HSE06 on r2SCAN geometries run on InGaZnO4 (amorphous, low density, 5.53 g/cm³), O atom (bonded to 2 Ga and 1 Zn at 1.79 to 1.98 Å), non-defective cell, melt-quench realization 8 (remark: such values missed their lab check; a learned potential made the glass; the sign means little, as η is near 1) finished: ¹⁷O quadrupolar coupling constant C_Q = -4.37 MHz